{"formula": "TiW₂NbSe₈", "sg": "P-6m2", "xc": "DFT-HSE06", "remark": "doubtful: it includes the strain energy of another functional's geometry", "ΔEf [eV/atom]": -0.8}
{"formula": "In3Ga2P2As3", "sg": "Cm", "case": "Se substituting for P (next to 2 Ga and 2 In), 1 in 6", "xc": "DFT-r2SCAN", "substitutional energy [eV]": 0.3}
{"formula": "TiMoC", "case": "(11-20)-oriented film, approx. thickness 8 Å, Al instead of the outermost Ti", "xc": "DFT-HSE06", "DOS near EF (about ±0.2 eV) [states/eV per atom]": 0.475}
{"formula": "ZnVO₃(100)", "sg": "Pnma", "case": "7.7 Å thick layer", "xc": "DFT-HSE06", "IP [eV]": 6.2}